{"compound": "V4ZnGe2Si", "space_group": "I4/mcm", "method": "r²SCAN", "maximum local magnetic moment [μ_B]": 1.31, "magnetisation μ0M [T]": 0.00, "absolute DOS spin polarization at EF [%]": 0.0, "energy by which FM order is favored over the best competing order [meV per magnetic atom]": -50}
{"compound": "AgBa₄Li₃P₂", "space_group": "R3m, #160", "method": "r²SCAN", "maximum local magnetic moment [μ_B]": 0.08, "magnetisation μ0M [T]": 0.04, "absolute DOS spin polarization at EF [%]": 13}
{"compound": "PuRh", "space_group": "Cmcm, #63", "method": "r²SCAN", "maximum local magnetic moment [μ_B]": 4.61, "magnetisation μ0M [T]": 0.00, "absolute DOS spin polarization at EF [%]": 0.0, "energy by which FM order is favored over the best competing order [meV per magnetic atom]": -8}
{"compound": "RuSn", "space_group": "P6/mmm", "method": "r²SCAN", "remark": "the magnetic order is undecided", "maximum local magnetic moment [μ_B]": 0.91, "magnetisation μ0M [T]": 0.00, "absolute DOS spin polarization at EF [%]": 0.0, "energy by which FM order is favored over the best competing order [meV per magnetic atom]": -1}
{"compound": "Ge₂PtRu₄Ti₃", "space_group": "R3̄m, #166", "method": "r²SCAN", "remark": "the magnetic order is undecided", "maximum local magnetic moment [μ_B]": 0.37, "magnetisation μ0M [T]": 0.14, "absolute DOS spin polarization at EF [%]": 32, "energy by which FM order is favored over the best competing order [meV per magnetic atom]": 0.0}
{"compound": "CdDy₅Pd₂", "space_group": "I4/mcm, #140", "method": "r²SCAN", "remark": "4f moments left out; the magnetic order is undecided", "maximum local magnetic moment [μ_B]": 0.03, "magnetisation μ0M [T]": 0.03, "absolute DOS spin polarization at EF [%]": 1, "energy by which FM order is favored over the best competing order [meV per magnetic atom]": 3}
{"compound": "Cl₂FeGaO₂", "space_group": "P2₁, #4", "method": "r²SCAN+U+rVV10", "maximum local magnetic moment [μ_B]": 3.76, "magnetisation μ0M [T]": 0.00, "energy by which FM order is favored over the best competing order [meV per magnetic atom]": -94}
{"compound": "IrSiTh", "space_group": "P4/nmm, #129", "method": "PBE", "maximum local magnetic moment [μ_B]": 0.18, "magnetisation μ0M [T]": 0.00, "absolute DOS spin polarization at EF [%]": 0.0, "energy by which FM order is favored over the best competing order [meV per magnetic atom]": -0.8}